Computed values

With HSE06 hybrid DFT, we obtain for Ge on Si's site next to interstitial H in alpha-quartz SiO2 (space group P3221) (charge 0, spin 1/2, about C1 symmetry, nucleus: O with 1 Si at 1.62 Å and 1 Ge at 1.76 Å, 1.76 Å from the atom with the most spin) (remark: this charge is never the stable one) a ¹⁷O A-tensor eigenvalue of smallest magnitude of -31.2 MHz, an oxygen-17 hyperfine interaction tensor eigenvalue with the middle absolute value of -31.8 MHz, a ¹⁷O HFC principal value Aii (greatest in magnitude) of -95.4 MHz and a core-polarization contribution to the ¹⁷O isotropic hyperfine coupling constant of 16.7 MHz.

Calculations on a Mn_Hf center in monoclinic HfO2 (charge 0, spin 3/2, about C1 symmetry, nucleus: O with 1 Mn at 1.84 Å and 2 Hf at 2.09 to 2.15 Å, 1.84 Å from the atom with the most spin) with HSE06 hybrid DFT yield a ¹⁷O A-tensor eigenvalue of smallest magnitude of -2.67 MHz, an oxygen-17 hyperfine interaction tensor eigenvalue with the middle absolute value of -5.00 MHz, a ¹⁷O HFC principal value Aii (greatest in magnitude) of 11.5 MHz and a core-polarization contribution to the ¹⁷O isotropic hyperfine coupling constant of -0.05 MHz.